Simulation summary

## Cs2Te2 (Immm)
r2SCAN+rVV10 results
D_calc: 4.00 g/cm^3
formation energy with respect to competing phases: 76 meV atom⁻¹
cohesion energy: 2.67 eV/atom

## CsNbN2 (I-42d)
r2SCAN results
D_calc: 4.97 g/cm^3
cohesion energy: 5.19 eV/atom